First-principles data

compound, space group, system, theory, result
orthorhombic Ti2Ga, No. 71, -, GGA-PBEsol, "density of states within about 0.2 eV of the Fermi level 0.737 states/eV per atom; mean Fermi velocity 2.668 10⁵ m/s; Drude plasma energy (mean over directions) 3.382 eV; resistivity times mean free path, ρλ (mean over directions) 16.42 10⁻¹⁶ Ω m²"
LaNiCu2, R-3m, -, HSE12s+SOC, density of states within about 0.2 eV of the Fermi level 0.735 states/eV per atom; mean Fermi velocity 3.265 10⁵ m/s
tetragonal LaNiAl3, No. 107, -, SOGGA, density of states within about 0.2 eV of the Fermi level 0.581 states/eV per atom; shear modulus (Hill average) 51.38 GPa; Young's modulus (Hill average) 130.3 GPa; elastic constant C11 166.2 GPa; elastic constant C12 39.52 GPa; elastic constant C13 72.26 GPa
blue gold (AuIn2), -, uniaxially strained by +0.75% along [110], revTPSS, "density of states within about 0.2 eV of the Fermi level 0.338 states/eV per atom; mean Fermi velocity 11.93 10⁵ m/s; energy relative to the unstrained cell 0.046 meV/atom; uniaxial stress, positive in tension 0.220 GPa"
rhombohedral CuNiSi4, No. 166, -, HISS, density of states within about 0.2 eV of the Fermi level 0.228 states/eV per atom
tetragonal MoNi2Al, No. 123, sheared by +4.5% between the [110] and [001] axes, SCAN+rVV10, density of states within about 0.2 eV of the Fermi level 0.760 states/eV per atom; mean Fermi velocity 3.796 10⁵ m/s; energy relative to the unstrained cell 12.09 meV/atom; shear stress 7.006 GPa
trigonal MgLaAu2Zn2, No. 164, -, rSCAN, density of states within about 0.2 eV of the Fermi level 0.565 states/eV per atom
tetragonal TaNi6Sn, No. 123, -, GGA-PBEsol, density of states within about 0.2 eV of the Fermi level 0.574 states/eV per atom; shear modulus (Hill average) 94.80 GPa; Young's modulus (Hill average) 247.6 GPa; elastic constant C11 309.8 GPa; elastic constant C12 166.5 GPa; elastic constant C13 165.8 GPa
rhombohedral Zr3N2, No. 166, -, LDA, density of states within about 0.2 eV of the Fermi level 0.534 states/eV per atom
orthorhombic TaNb4Mo, No. 65, -, vdW-DF3-opt2, density of states within about 0.2 eV of the Fermi level 1.222 states/eV per atom
cubic SrInF6, No. 225, lattice fixed to that of CaInF6, r²SCAN+D3(BJ), density of states within about 0.2 eV of the Fermi level 1.783 states/eV per atom
tetragonal Ti2PtPd, No. 123, -, LDA (VWN), density of states within about 0.2 eV of the Fermi level 1.088 states/eV per atom; mean Fermi velocity 3.860 10⁵ m/s